[HSE06] O vacancy near the interface of monoclinic HfO2 with its (001) face on amorphous SiO2, depth 3.5 Å into m-HfO2 measured from interface 2, 3 Hf neighbours (remark: one site in one model; this method missed its lab check): vertical level above valence band of monoclinic HfO2 (charge -1 to -2) = 6.07 eV, relaxation energy after the vertical transition (charge -1 to -2) = 0.63 eV, vertical level above valence band of monoclinic HfO2 (charge -2 to -1) = 4.66 eV, relaxation energy after the vertical transition (charge -2 to -1) = 0.78 eV, mass-weighted displacement ΔQ between the charge states (-1/-2) = 3.3 amu^½ Å
[HSE06] m-hafnium oxide, complex of an O vacancy defect and an O vacancy defect, charge -3, spin 1/2, on the O site with 4 Hf at a mean 2.20 Å and the O site with 4 Hf at a mean 2.20 Å, about Ci symmetry, nucleus: O with 3 Hf at 1.99 to 2.38 Å, 4.67 Å from the atom with the most spin, mean of 2 alike: principal ¹⁷O hyperfine value (smallest in size) = -3.93 MHz, principal ¹⁷O hyperfine value (middle in size) = -3.94 MHz, principal ¹⁷O hyperfine value (largest in size) = -5.29 MHz, core-polarization part of the isotropic ¹⁷O hyperfine coupling = 0.18 MHz
[RPBE] OH on W(110) precovered with 0.5 ML O in threefold hollow sites, (2×1) cell, intact molecule, surface coverage 0.88 nm^-2: shortest bond from adsorbate O to surface W = 2.13 Å
[rev-vdW-DF2//r2SCAN+rVV10] otherwise hydrogen-covered silicon (001)-(2×1) surface with SB steps in the rebonded configuration, reaction Ge2H6(g) → GeH3* + GeH3* (dissociative adsorption; GeH3 goes to the Ge atom and GeH3 to the Si atom) at two neighbouring rebonded atoms at a step's foot (bare Si and bare Ge), lateral cell area of 4.73 nm² (remark: r2SCAN+rVV10 missed its lab check on barriers; other bonds change too; the product isn't quite the equation's): reverse barrier = 1.03 eV
[r2SCAN+rVV10] clean NiSi(010) surface (indexed in Pnma with b as the shortest axis), Ru atom (in O3Ru; bonded to 3 O, and to 3 Si and 2 Ni of the surface) of reacted RuO4 (split into O3Ru (on Ni and Si) and O (on Si)), coverage = 0.89/nm2 (remark: the thin slab distorts; the surface is metastable, as it has a lower form; other products may be lower): height above the adsorbate-free surface's top heavy atom = 0.6 Å
[PBE0-D3(BJ)] gaseous AlBr: dipole moment = 1.69 D, HOMO energy = -6.93 eV, calculated HOMO-LUMO gap = 5.15 eV, zero-point energy = 2.2 kJ/mol, standard entropy at 298 K = 240 J/(mol K), harmonic wavenumber of the strongest infrared band = 369 cm-1
[r2SCAN-D4//PBE0-D3(BJ)] gas-phase reaction Zr(tBu)4 → ZrH(tBu)3 + Me2C=CH2 (remark: not checked against measurements): activation enthalpy at 298 K (one step) = 136.4 kJ/mol
[rev-vdW-DF2] BHBr/Mo(321) (remark: some starts fell apart, so it may be short-lived): shortest bond from adsorbate B to surface Mo = 2.17 Å, shortest bond from adsorbate H to surface Mo = 2.06 Å, shortest bond from adsorbate Br to surface Mo = 2.77 Å, B-H bond length within the adsorbate = 1.26 Å, B-Br bond length within the adsorbate = 2.10 Å